First-principles data

r2SCAN predicts that Co₇Cu₃ (space group P3m1) has a lattice constant a of 2.478 Å and a lattice constant c of 20.51 Å. PBEsol gives Ag₄Ge₂La₃Sn₂ (space group C2/m) a lattice constant a of 8.488 Å, a lattice constant b of 15.27 Å and a lattice constant c of 4.614 Å. PBEsol gives a substitutional Ta impurity at the Pd site (TaPd) in L12 FePd₃ (1 in 24) a lattice constant a of 3.831 Å, a mean distance from the doped site to its 12 nearest neighbours of 2.706 Å and a change in volume per atom of 0.388 %. PBEsol gives Ga5AlN6 (space group C222) a lattice constant a of 4.478 Å, a lattice constant b of 13.43 Å and a lattice constant c of 4.478 Å.